Relaxed structures from a DFT study of WC (P-6m2); WC-type structure, in shear on (11-22) along [11-2-3]

They can include metastable forms, forms that only their symmetry keeps from distorting, and reference structures, such as a clean host or a free molecule. Many lattices were held, and may come from another functional.

The crystal (WC), relaxed in r2SCAN with its shear strain held at 1.4% and its other strains free:
{"group": "C2", "cell": {"a": 2.936, "b": 5.037, "c": 2.819, "beta": 90.03}, "sites": [["C", "2b", 0, 0.3336, 0.5], ["W", "2a", 0, 0.9997, 0]]}

The crystal (WC), relaxed in r2SCAN with its shear strain held at 3.5% and its other strains free:
{"group": "C2", "cell": {"a": 2.973, "b": 5.026, "c": 2.796, "beta": 90.13}, "sites": [["C", "2b", 0, 0.3341, 0.5], ["W", "2a", 0, 0.9992, 0]]}

The crystal (WC), relaxed in r2SCAN with its shear strain held at 7% and its other strains free:
{"group": "C2", "cell": {"a": 3.036, "b": 5.004, "c": 2.759, "beta": 90.4}, "sites": [["C", "2b", 0, 0.335, 0.5], ["W", "2a", 0, 0.9983, 0]]}

The crystal (WC), relaxed in r2SCAN with its shear strain held at 10.5% and its other strains free:
{"group": "C2", "cell": {"a": 3.104, "b": 4.978, "c": 2.727, "beta": 90.82}, "sites": [["C", "2b", 0, 0.336, 0.5], ["W", "2a", 0, 0.9974, 0]]}

The crystal (WC), relaxed in r2SCAN with its shear strain held at 14% and its other strains free:
{"group": "C2", "cell": {"a": 3.172, "b": 4.953, "c": 2.697, "beta": 91.43}, "sites": [["C", "2b", 0, 0.3368, 0.5], ["W", "2a", 0, 0.9966, 0]]}

The crystal (WC), relaxed in r2SCAN with its shear strain held at 17.5% and its other strains free:
{"group": "C2", "cell": {"a": 3.244, "b": 4.922, "c": 2.672, "beta": 92.23}, "sites": [["C", "2b", 0, 0.3377, 0.5], ["W", "2a", 0, 0.9957, 0]]}

The crystal (WC), relaxed in r2SCAN with its shear strain held at 21% and its other strains free:
{"group": "C2", "cell": {"a": 3.318, "b": 4.886, "c": 2.652, "beta": 93.22}, "sites": [["C", "2b", 0, 0.3386, 0.5], ["W", "2a", 0, 0.9947, 0]]}

The crystal (WC), relaxed in r2SCAN with its shear strain held at 24.5% and its other strains free:
{"group": "C2", "cell": {"a": 3.393, "b": 4.854, "c": 2.636, "beta": 94.53}, "sites": [["C", "2b", 0, 0.3395, 0.5], ["W", "2a", 0, 0.9939, 0]]}

The crystal (WC), relaxed in r2SCAN with its shear strain held at 31.5% and its other strains free:
{"group": "C2", "cell": {"a": 3.553, "b": 4.787, "c": 2.635, "beta": 98.73}, "sites": [["C", "2b", 0, 0.3396, 0.5], ["W", "2a", 0, 0.9937, 0]]}

The crystal (WC), relaxed in r2SCAN with its shear strain held at 29.75% and its other strains free:
{"group": "C2", "cell": {"a": 3.511, "b": 4.8, "c": 2.628, "beta": 97.22}, "sites": [["C", "2b", 0, 0.3402, 0.5], ["W", "2a", 0, 0.9931, 0]]}

The crystal (WC), relaxed in r2SCAN with its shear strain held at 28% and its other strains free:
{"group": "C2", "cell": {"a": 3.471, "b": 4.819, "c": 2.63, "beta": 96.27}, "sites": [["C", "2b", 0, 0.34, 0.5], ["W", "2a", 0, 0.9934, 0]]}

The crystal (WC), relaxed in PBEsol with its shear strain held at 1.4% and its other strains free:
{"group": "C2", "cell": {"a": 2.923, "b": 5.015, "c": 2.812, "beta": 90.03}, "sites": [["C", "2b", 0, 0.3337, 0.5], ["W", "2a", 0, 0.9997, 0]]}

The crystal (WC), relaxed in PBEsol with its shear strain held at 3.5% and its other strains free:
{"group": "C2", "cell": {"a": 2.96, "b": 5.005, "c": 2.788, "beta": 90.12}, "sites": [["C", "2b", 0, 0.3343, 0.5], ["W", "2a", 0, 0.9991, 0]]}

The crystal (WC), relaxed in PBEsol with its shear strain held at 7% and its other strains free:
{"group": "C2", "cell": {"a": 3.023, "b": 4.984, "c": 2.751, "beta": 90.38}, "sites": [["C", "2b", 0, 0.3352, 0.5], ["W", "2a", 0, 0.9981, 0]]}

The crystal (WC), relaxed in PBEsol with its shear strain held at 10.5% and its other strains free:
{"group": "C2", "cell": {"a": 3.09, "b": 4.96, "c": 2.719, "beta": 90.77}, "sites": [["C", "2b", 0, 0.3362, 0.5], ["W", "2a", 0, 0.9971, 0]]}

The crystal (WC), relaxed in PBEsol with its shear strain held at 14% and its other strains free:
{"group": "C2", "cell": {"a": 3.159, "b": 4.93, "c": 2.689, "beta": 91.33}, "sites": [["C", "2b", 0, 0.3374, 0.5], ["W", "2a", 0, 0.996, 0]]}

The crystal (WC), relaxed in PBEsol with its shear strain held at 17.5% and its other strains free:
{"group": "C2", "cell": {"a": 3.229, "b": 4.9, "c": 2.663, "beta": 92.04}, "sites": [["C", "2b", 0, 0.3385, 0.5], ["W", "2a", 0, 0.9948, 0]]}

The crystal (WC), relaxed in PBEsol with its shear strain held at 21% and its other strains free:
{"group": "C2", "cell": {"a": 3.304, "b": 4.861, "c": 2.643, "beta": 92.94}, "sites": [["C", "2b", 0, 0.3396, 0.5], ["W", "2a", 0, 0.9938, 0]]}

The crystal (WC), relaxed in PBEsol with its shear strain held at 24.5% and its other strains free:
{"group": "C2", "cell": {"a": 3.379, "b": 4.824, "c": 2.626, "beta": 94.1}, "sites": [["C", "2b", 0, 0.3408, 0.5], ["W", "2a", 0, 0.9926, 0]]}

The crystal (WC), relaxed in PBEsol with its shear strain held at 31.5% and its other strains free:
{"group": "C2", "cell": {"a": 3.538, "b": 4.741, "c": 2.615, "beta": 97.47}, "sites": [["C", "2b", 0, 0.3423, 0.5], ["W", "2a", 0, 0.9911, 0]]}

The crystal (WC), relaxed in PBEsol with its shear strain held at 35% and its other strains free:
{"group": "C2", "cell": {"a": 3.621, "b": 4.73, "c": 2.642, "beta": 101.38}, "sites": [["C", "2b", 0, 0.3396, 0.5], ["W", "2a", 0, 0.9938, 0]]}

The crystal (WC), relaxed in PBEsol with its shear strain held at 28% and its other strains free:
{"group": "C2", "cell": {"a": 3.457, "b": 4.782, "c": 2.617, "beta": 95.57}, "sites": [["C", "2b", 0, 0.3418, 0.5], ["W", "2a", 0, 0.9916, 0]]}

The crystal (WC), relaxed in RPBE with its shear strain held at 1.4% and its other strains free:
{"group": "C2", "cell": {"a": 2.958, "b": 5.074, "c": 2.841, "beta": 90.03}, "sites": [["C", "2b", 0, 0.3336, 0.5], ["W", "2a", 0, 0.9997, 0]]}

The crystal (WC), relaxed in RPBE with its shear strain held at 3.5% and its other strains free:
{"group": "C2", "cell": {"a": 2.995, "b": 5.063, "c": 2.817, "beta": 90.13}, "sites": [["C", "2b", 0, 0.3342, 0.5], ["W", "2a", 0, 0.9992, 0]]}

The crystal (WC), relaxed in RPBE with its shear strain held at 7% and its other strains free:
{"group": "C2", "cell": {"a": 3.059, "b": 5.043, "c": 2.78, "beta": 90.4}, "sites": [["C", "2b", 0, 0.3352, 0.5], ["W", "2a", 0, 0.9982, 0]]}

The crystal (WC), relaxed in RPBE with its shear strain held at 10.5% and its other strains free:
{"group": "C2", "cell": {"a": 3.126, "b": 5.018, "c": 2.747, "beta": 90.81}, "sites": [["C", "2b", 0, 0.3361, 0.5], ["W", "2a", 0, 0.9972, 0]]}

The crystal (WC), relaxed in RPBE with its shear strain held at 14% and its other strains free:
{"group": "C2", "cell": {"a": 3.197, "b": 4.988, "c": 2.719, "beta": 91.39}, "sites": [["C", "2b", 0, 0.3369, 0.5], ["W", "2a", 0, 0.9964, 0]]}

The crystal (WC), relaxed in RPBE with its shear strain held at 17.5% and its other strains free:
{"group": "C2", "cell": {"a": 3.269, "b": 4.961, "c": 2.693, "beta": 92.18}, "sites": [["C", "2b", 0, 0.3378, 0.5], ["W", "2a", 0, 0.9955, 0]]}

The crystal (WC), relaxed in RPBE with its shear strain held at 21% and its other strains free:
{"group": "C2", "cell": {"a": 3.343, "b": 4.925, "c": 2.673, "beta": 93.19}, "sites": [["C", "2b", 0, 0.3389, 0.5], ["W", "2a", 0, 0.9944, 0]]}

The crystal (WC), relaxed in RPBE with its shear strain held at 24.5% and its other strains free:
{"group": "C2", "cell": {"a": 3.42, "b": 4.889, "c": 2.657, "beta": 94.43}, "sites": [["C", "2b", 0, 0.3399, 0.5], ["W", "2a", 0, 0.9935, 0]]}

The crystal (WC), relaxed in RPBE with its shear strain held at 31.5% and its other strains free:
{"group": "C2", "cell": {"a": 3.581, "b": 4.82, "c": 2.655, "beta": 98.51}, "sites": [["C", "2b", 0, 0.3402, 0.5], ["W", "2a", 0, 0.9931, 0]]}

The crystal (WC), relaxed in RPBE with its shear strain held at 28% and its other strains free:
{"group": "C2", "cell": {"a": 3.499, "b": 4.854, "c": 2.65, "beta": 96.18}, "sites": [["C", "2b", 0, 0.3403, 0.5], ["W", "2a", 0, 0.993, 0]]}
